Q: What does r2SCAN meta-GGA give for monoclinic RuAsTe in P21, monoclinic?
A: The formation energy per atom is -0.39 eV per atom.

Q: What does r2SCAN+rVV10 give for monoclinic C14H10Cu2N6O in Pc, monoclinic?
A: The formation energy per atom is 0.04 eV per atom.

Q: What does r2SCAN meta-GGA give for tetragonal Zr2Pt2Al in P4/mbm, tetragonal?
A: The formation energy per atom is -1.04 eV per atom.

Q: What does r2SCAN meta-GGA give for tetragonal TiNi2Ir in P4/mmm, tetragonal?
A: The formation energy per atom is -0.59 eV per atom.

Q: What does r2SCAN+rVV10 give for tetragonal Au2Se in P4/nmm, tetragonal?
A: The formation energy per atom is 0.05 eV per atom.

Task: estimate the r2SCAN+rVV10 result for triclinic C7H7Cl2CuN7 in P-1, triclinic.
Answer: formation energy per atom 0.06 eV per atom

Task: estimate the r2SCAN meta-GGA result for monoclinic TlBi2PuO8 in C2/m, monoclinic.
Answer: formation energy per atom -1.54 eV per atom

Q: What does r2SCAN meta-GGA give for CaLa5Au6 in Immm?
A: The formation energy per atom is -0.84 eV per atom.

Task: estimate the r2SCAN meta-GGA result for half-Heusler NbRuSb in F-43m, cubic.
Answer: formation energy per atom -0.53 eV per atom

Task: estimate the r2SCAN meta-GGA result for tetragonal WCo3Ni4 in I4/mmm, tetragonal.
Answer: formation energy per atom 0.04 eV per atom

Q: What does r2SCAN meta-GGA give for hexagonal PtInGa in P-62m, hexagonal?
A: The formation energy per atom is -0.50 eV per atom.

Task: estimate the r2SCAN meta-GGA result for orthorhombic Ta2NbGe6 in C222, orthorhombic.
Answer: formation energy per atom -0.24 eV per atom

Q: What does r2SCAN meta-GGA give for rhombohedral PdAu2Sn4 in R-3m, rhombohedral?
A: The formation energy per atom is -0.19 eV per atom.

Q: What does r2SCAN meta-GGA give for cubic In6Ge2IrO8 in Fm-3m, cubic?
A: The formation energy per atom is -1.43 eV per atom.

Q: What does r2SCAN meta-GGA give for monoclinic Rh2Cm5O12 in C2/m, monoclinic?
A: The formation energy per atom is -2.68 eV per atom.

Q: What does r2SCAN meta-GGA give for tetragonal Sr5In2Sn in I4/mcm, tetragonal?
A: The formation energy per atom is -0.55 eV per atom.

Task: estimate the r2SCAN+rVV10 result for monoclinic C4H8Cl2O2Sn in P21/c, monoclinic.
Answer: formation energy per atom -0.50 eV per atom

Q: What does r2SCAN+rVV10 give for Tl2NbOCl5 in I4mm?
A: The formation energy per atom is -1.63 eV per atom.

Q: What does r2SCAN meta-GGA give for monoclinic Y8Se3S4 in C2/m, monoclinic?
A: The formation energy per atom is -2.00 eV per atom.

Task: estimate the r2SCAN meta-GGA result for La3FeC4 in C2/m.
Answer: formation energy per atom -0.24 eV per atom

Task: estimate the r2SCAN+U result for monoclinic PuNb2O8 in C2/m, monoclinic.
Answer: formation energy per atom -2.84 eV per atom

Task: estimate the r2SCAN meta-GGA result for monoclinic Sc5NbGa6 in C2/m, monoclinic.
Answer: formation energy per atom -0.56 eV per atom

Task: estimate the r2SCAN meta-GGA result for monoclinic Dy2Al3Si2 in C2/m, monoclinic.
Answer: formation energy per atom -0.59 eV per atom

Q: What does r2SCAN meta-GGA give for monoclinic PbGaPuO5 in C2/c, monoclinic?
A: The formation energy per atom is -2.26 eV per atom.

Task: estimate the r2SCAN meta-GGA result for Sr2Ru2As2N in C2/m.
Answer: formation energy per atom -0.80 eV per atom

Q: What does r2SCAN meta-GGA give for tetragonal EuInN in P4/nmm, tetragonal?
A: The formation energy per atom is -0.78 eV per atom.

Q: What does r2SCAN meta-GGA give for tetragonal HfNi12Zn3 in P4/mmm, tetragonal?
A: The formation energy per atom is -0.20 eV per atom.

Task: estimate the r2SCAN+rVV10 result for monoclinic (HBr)(HI) in Cm, monoclinic.
Answer: formation energy per atom -0.12 eV per atom

Q: What does r2SCAN meta-GGA give for rhombohedral Sr2Rh2Cu15 in R-3m, rhombohedral?
A: The formation energy per atom is -0.04 eV per atom.

Task: estimate the r2SCAN meta-GGA result for hexagonal La2Ni3Ga in P63/mmc, hexagonal.
Answer: formation energy per atom -0.39 eV per atom

Q: What does r2SCAN+rVV10 give for monoclinic PtAu2F6 in P21/c, monoclinic?
A: The formation energy per atom is -1.11 eV per atom.

Task: estimate the r2SCAN+rVV10 result for monoclinic Tl2CeYS4 in P2/m, monoclinic.
Answer: formation energy per atom -1.70 eV per atom